Task: estimate the r2SCAN result for Sc6IrGa5 (Cmmm).
Answer: optical absorption per unit volume of a small spherical particle in water between 400 and 700 nm 14 μm²/μm³ and optical absorption per unit volume of a small spherical particle in water between 700 and 1350 nm 3.7 μm²/μm³

Q: What does r²SCAN+rVV10 give for SrAg2RuCl8 (P-1)?
A: The magnetic moment is 0.00 μ_B/atom.

Task: estimate the r²SCAN shifted to the HSE06 gap with spin–orbit coupling result for AgBiSF2 (Cmcm).
Answer: long-wavelength index of refraction 2.27, ion-clamped dielectric constant 5.15, refractive index n (λ = 589 nm) 2.40, optical birefringence (λ → ∞) 0.205, birefringence (λ = 589 nm) 0.284 and ν_d 12

Q: What does r2SCAN give for Zr4C2BiS (P-6m2)?
A: The free-carrier plasma energy without interband screening is 4.28 eV, the minimum Drude plasma frequency over polarization directions is 2.45 eV, the lowest plasmon frequency is 19.06 eV, the plasmonic quality factor −ε_1/ε_2 at 633 nm is 0.12, the opaque-surface solar absorptance α_sol is 43 % and the visible light transmittance of a 10 nm film is 31 %.

Q: What does r2SCAN give for TiTaSnC (P-6m2)?
A: The average volume per atom is 15.1 Å3/atom.

Task: estimate the r2SCAN result for V6PdAl (Pm-3).
Answer: 3d-projected electron count per V site in the occupied bands 4.0, occupied V 3d band center relative to the Fermi level -1.57 eV, 4d-projected electron count per Pd site in the occupied bands 9.0, occupied Pd 4d band center relative to the Fermi level -4.53 eV, 3p-projected electron count per Al site in the occupied bands 2.6 and occupied Al 3p band center relative to the Fermi level -2.91 eV

Task: estimate the r²SCAN+rVV10 result for MgZn2Cl6 (Ibam).
Answer: electric field gradient (EFG) V_zz at magnesium nuclei -0.71 ×10²¹ V/m², (V_xx − V_yy)/V_zz at the Mg site 0.95, magnitude of e²qQ/h at the Mg site 3.42 MHz, maximum magnesium nuclear quadrupole resonance (NQR) frequency 0.911 MHz, electric field gradient (EFG) V_zz at zinc nuclei -1.62 ×10²¹ V/m² and (V_xx − V_yy)/V_zz at the Zn site 0.81

Task: estimate the r2SCAN result for YNi4Sn (Cmmm).
Answer: electric field gradient (EFG) V_zz at yttrium nuclei 7.30 ×10²¹ V/m², (V_xx − V_yy)/V_zz at the Y site 0.71, electric field gradient (EFG) V_zz at tin nuclei -8.18 ×10²¹ V/m² and (V_xx − V_yy)/V_zz at the Sn site 0.16

Task: estimate the r²SCAN with spin–orbit coupling result for Rb2Se3O7 (P-1).
Answer: r2SCAN band gap with spin-orbit coupling 4.19 eV

Task: estimate the HSE06 result for Fe5Zn2B2 (Cmce).
Answer: calculated bandgap energy 0.00 eV

Task: estimate the r2SCAN result for Sc3Pd4Ga2 (C2/m).
Answer: interband contribution to ε_2 at 0.5 eV 71, interband contribution to ε_2 at 0.75 eV 57, interband contribution to ε_2 at 1 eV 41, interband contribution to ε_2 at 1.25 eV 25, interband contribution to ε_2 at 1.5 eV 18 and interband contribution to ε_2 at 2 eV 10

Q: What does r2SCAN give for La5Ru3In2 (I213)?
A: The electric field gradient (EFG) V_zz at ruthenium nuclei is -15.3 ×10²¹ V/m², the (V_xx − V_yy)/V_zz at the Ru site is 0.69, the magnitude of e²qQ/h at the Ru site is 170 MHz, the maximum ruthenium nuclear quadrupole resonance (NQR) frequency is 47.3 MHz, the electric field gradient (EFG) V_zz at indium nuclei is 10.8 ×10²¹ V/m² and the (V_xx − V_yy)/V_zz at the In site is 0.00.